First-principles data

formula	symmetry	method	cell volume per atom [Å³ per atom]
Y2GeS	I41/amd, tetragonal	r²SCAN	23.5